We ran MACE-MPA-0 (machine-learned potential) on Sr6AgPt in R-3 and found that its alloy formation enthalpy from the R-3c parent compounds Sr3Pt and Sr3Ag is -9.059 meV per atom. When the (001) face of Nb2W2Mo3 in C2/m (21.1-Å-thick slab) is calculated with r²SCAN, the E_surf is 3.51 J/m^2. We ran MACE-MPA-0 (machine-learned potential) on CuAuAg7 in P312 and found that its polycrystalline transverse sound velocity is 1.566 km s⁻¹ and its Debye temperature (elastic) is 202.8 K. When osmium at the iron position in α-iron disilicide (1/8 substitution) is calculated with DFT-LDA, the density of states within about 0.4 eV of the Fermi energy is 0.397 states/eV per atom.